Compound & Symmetry & Theory & Result \\
\hline
hexagonal Zr3Pd2ZnAl3 & No. 189 & DFT-r2SCAN & electrons per atom (filled shells, Zr 4d) 3.1; band centre from the Fermi level (filled shells, Zr 4d) -2.43 eV; electrons per atom (filled shells, Pd 4d) 9.2; band centre from the Fermi level (filled shells, Pd 4d) -4.09 eV; electrons per atom (filled shells, Zn 3d) 9.9; band centre from the Fermi level (filled shells, Zn 3d) -8.09 eV \\
orthorhombic Sc2Pd5In & No. 55 & DFT-r2SCAN & electrons per atom (filled shells, In 5p) 2.5; band centre from the Fermi level (filled shells, In 5p) -3.51 eV \\
monoclinic Cs3Ce2ZrS6 & No. 12 & r2SCAN+rVV10 & electrons per atom (filled shells, Cs 5p) 5.9; band centre from the Fermi level (filled shells, Cs 5p) -10.42 eV; electrons per atom (filled shells, Ce 5d) 1.8; electrons per atom (filled shells, Ce 4f) 1.2; band centre from the Fermi level (filled shells, Ce 4f) -0.84 eV; electrons per atom (filled shells, Zr 4d) 2.6 \\
CsMnZrS3 & Cmcm & r2SCAN+rVV10 & electrons per atom (filled shells, Cs 5p) 6.0; band centre from the Fermi level (filled shells, Cs 5p) -9.66 eV; electrons per atom (filled shells, Mn 3d) 5.5; band centre from the Fermi level (filled shells, Mn 3d) -3.35 eV; electrons per atom (filled shells, Zr 4d) 2.8; electrons per atom (filled shells, S 3p) 4.9 \\
NbWMoCr & F-43m & DFT-r2SCAN & electrons per atom (filled shells, Cr 3d) 5.1; band centre from the Fermi level (filled shells, Cr 3d) -1.67 eV \\
tetragonal Sr2Cu6Sb5 & No. 139 & DFT-r2SCAN & electrons per atom (filled shells, Cu 3d) 9.8; band centre from the Fermi level (filled shells, Cu 3d) -3.30 eV; electrons per atom (filled shells, Sb 5s) 1.7; band centre from the Fermi level (filled shells, Sb 5s) -10.18 eV; electrons per atom (filled shells, Sb 5p) 4.2; band centre from the Fermi level (filled shells, Sb 5p) -3.63 eV \\
tetragonal CsBa2SnS4Cl & No. 140 & r2SCAN+rVV10 & electrons per atom (filled shells, Cs 5p) 6.0; band centre from the valence band top (filled shells, Cs 5p) -6.87 eV; electrons per atom (filled shells, Ba 5p) 6.0; band centre from the valence band top (filled shells, Ba 5p) -11.83 eV; electrons per atom (filled shells, Sn 5s) 1.1; band centre from the valence band top (filled shells, Sn 5s) -7.99 eV \\
triclinic NaB3S5 & No. 1 & DFT-r2SCAN & electrons per atom (filled shells, B 2p) 2.3; electrons per atom (filled shells, S 3p) 4.4; band centre from the valence band top (filled shells, S 3p) -2.60 eV \\
trigonal Hf4In2CN & No. 164 & DFT-r2SCAN & electrons per atom (filled shells, C 2p) 3.3; band centre from the Fermi level (filled shells, C 2p) -3.75 eV; electrons per atom (filled shells, N 2p) 4.0; band centre from the Fermi level (filled shells, N 2p) -6.00 eV \\
orthorhombic UOsB4 & No. 65 & DFT-r2SCAN & electrons per atom (filled shells, B 2p) 2.3; band centre from the Fermi level (filled shells, B 2p) -5.21 eV \\
monoclinic Sc2RuSn2 & No. 12 & DFT-r2SCAN & electrons per atom (filled shells, Sn 5p) 3.0; band centre from the Fermi level (filled shells, Sn 5p) -2.81 eV \\
triclinic Fe5V(PO4)6 & No. 1 & r2SCAN+U & electrons per atom (filled shells, O 2p) 5.1; band centre from the valence band top (filled shells, O 2p) -4.09 eV \\
orthorhombic Mg2Pd5Sb & No. 55 & DFT-r2SCAN & electrons per atom (filled shells, Pd 4d) 9.5; band centre from the Fermi level (filled shells, Pd 4d) -3.26 eV; electrons per atom (filled shells, Sb 5s) 1.6; band centre from the Fermi level (filled shells, Sb 5s) -10.65 eV; electrons per atom (filled shells, Sb 5p) 3.6; band centre from the Fermi level (filled shells, Sb 5p) -4.66 eV \\
tetragonal La2Pd4SnSb3 & No. 115 & DFT-r2SCAN & electrons per atom (filled shells, La 5d) 2.1; band centre from the Fermi level (filled shells, La 5d) -2.37 eV; electrons per atom (filled shells, La 4f) 0.2; band centre from the Fermi level (filled shells, La 4f) -1.67 eV; electrons per atom (filled shells, Pd 4d) 9.3; band centre from the Fermi level (filled shells, Pd 4d) -3.46 eV \\
NiSb2O6 & P42/mnm & r2SCAN+U & electrons per atom (filled shells, O 2p) 5.1; band centre from the valence band top (filled shells, O 2p) -2.85 eV \\
triclinic In2Cr3F8 & No. 2 & r2SCAN+U+rVV10 & electrons per atom (filled shells, In 5s) 1.6; band centre from the valence band top (filled shells, In 5s) -2.88 eV; electrons per atom (filled shells, In 5p) 0.7; band centre from the valence band top (filled shells, In 5p) -3.90 eV; electrons per atom (filled shells, Cr 3d) 4.3; band centre from the valence band top (filled shells, Cr 3d) -2.09 eV \\
rhombohedral NiSc2SnO6 & No. 146 & r2SCAN+U & electrons per atom (filled shells, Sn 5p) 0.9; band centre from the valence band top (filled shells, Sn 5p) -3.82 eV; electrons per atom (filled shells, O 2p) 5.1; band centre from the valence band top (filled shells, O 2p) -2.17 eV \\
monoclinic Sc4Ni2Zn5 & No. 10 & DFT-r2SCAN & electrons per atom (filled shells, Sc 3d) 2.1; band centre from the Fermi level (filled shells, Sc 3d) -1.81 eV; electrons per atom (filled shells, Ni 3d) 8.9; band centre from the Fermi level (filled shells, Ni 3d) -2.18 eV; electrons per atom (filled shells, Zn 3d) 10; band centre from the Fermi level (filled shells, Zn 3d) -7.32 eV \\
CoRhSb6 & C2/m & DFT-r2SCAN & electrons per atom (filled shells, Sb 5p) 3.3; band centre from the valence band top (filled shells, Sb 5p) -3.49 eV \\
monoclinic TlAgMoO5 & No. 15 & DFT-r2SCAN & electrons per atom (filled shells, Mo 4d) 3.4; band centre from the valence band top (filled shells, Mo 4d) -4.86 eV; electrons per atom (filled shells, O 2p) 4.8; band centre from the valence band top (filled shells, O 2p) -3.16 eV \\
tetragonal ZrPt5Al & No. 123 & DFT-r2SCAN & electrons per atom (filled shells, Zr 4d) 2.9; band centre from the Fermi level (filled shells, Zr 4d) -3.46 eV; electrons per atom (filled shells, Pt 5d) 9.0; band centre from the Fermi level (filled shells, Pt 5d) -3.31 eV; electrons per atom (filled shells, Al 3p) 2.3; band centre from the Fermi level (filled shells, Al 3p) -3.89 eV \\
orthorhombic Sc2HfNi4Si4 & No. 71 & DFT-r2SCAN & electrons per atom (filled shells, Sc 3d) 2.0; band centre from the Fermi level (filled shells, Sc 3d) -2.43 eV; electrons per atom (filled shells, Hf 5d) 3.3; band centre from the Fermi level (filled shells, Hf 5d) -2.64 eV; electrons per atom (filled shells, Ni 3d) 8.9; band centre from the Fermi level (filled shells, Ni 3d) -2.34 eV \\
orthorhombic K2C3O3N3H & No. 63 & DFT-r2SCAN & electrons per atom (filled shells, N 2p) 3.9; band centre from the valence band top (filled shells, N 2p) -3.73 eV; electrons per atom (filled shells, H 1s) 0.5; band centre from the valence band top (filled shells, H 1s) -8.10 eV \\
Ba3Pt2Ga9 & Immm & DFT-r2SCAN & electrons per atom (filled shells, Ga 4p) 2.3; band centre from the Fermi level (filled shells, Ga 4p) -3.29 eV \\
YScCo2Ga & Imm2 & DFT-r2SCAN & electrons per atom (filled shells, Y 4d) 2.3; band centre from the Fermi level (filled shells, Y 4d) -2.24 eV; electrons per atom (filled shells, Sc 3d) 1.8; band centre from the Fermi level (filled shells, Sc 3d) -1.74 eV; electrons per atom (filled shells, Co 3d) 7.9; band centre from the Fermi level (filled shells, Co 3d) -1.88 eV \\
tetragonal YIrGa5 & No. 123 & DFT-r2SCAN & electrons per atom (filled shells, Ga 4p) 2.0; band centre from the Fermi level (filled shells, Ga 4p) -3.81 eV \\
monoclinic ZnC2O4N4H6 & No. 7 & r2SCAN+rVV10 & electrons per atom (filled shells, N 2p) 3.8; band centre from the valence band top (filled shells, N 2p) -5.52 eV; electrons per atom (filled shells, H 1s) 0.5; band centre from the valence band top (filled shells, H 1s) -7.44 eV \\
Rb2PuF6 & P-3m1 & r2SCAN+U & electrons per atom (filled shells, Rb 4p) 6.0; band centre from the valence band top (filled shells, Rb 4p) -8.56 eV; electrons per atom (filled shells, Pu 6d) 1.2; band centre from the valence band top (filled shells, Pu 6d) -3.78 eV; electrons per atom (filled shells, Pu 5f) 4.7; band centre from the valence band top (filled shells, Pu 5f) -1.17 eV \\
AuAsAt & P-1 & r2SCAN+rVV10 & electrons per atom (filled shells, At 6p) 5.2; band centre from the valence band top (filled shells, At 6p) -2.37 eV \\
monoclinic C18H16N2 & No. 14 & r2SCAN+rVV10 & electrons per atom (filled shells, C 2p) 2.8; band centre from the valence band top (filled shells, C 2p) -5.65 eV; electrons per atom (filled shells, H 1s) 0.7; band centre from the valence band top (filled shells, H 1s) -6.64 eV; electrons per atom (filled shells, N 2p) 3.0; band centre from the valence band top (filled shells, N 2p) -6.23 eV \\
monoclinic C8H6AgN3O2 & No. 14 & r2SCAN+rVV10 & electrons per atom (filled shells, Ag 4d) 9.8; band centre from the valence band top (filled shells, Ag 4d) -1.91 eV; electrons per atom (filled shells, C 2p) 2.7; band centre from the valence band top (filled shells, C 2p) -5.55 eV; electrons per atom (filled shells, O 2p) 4.7; band centre from the valence band top (filled shells, O 2p) -3.61 eV \\
rhombohedral Pa4VO10 & No. 166 & DFT-r2SCAN & electrons per atom (filled shells, Pa 6d) 1.5; band centre from the Fermi level (filled shells, Pa 6d) -7.08 eV; electrons per atom (filled shells, Pa 5f) 1.7; band centre from the Fermi level (filled shells, Pa 5f) -3.65 eV; electrons per atom (filled shells, V 3d) 3.2; band centre from the Fermi level (filled shells, V 3d) -3.11 eV \\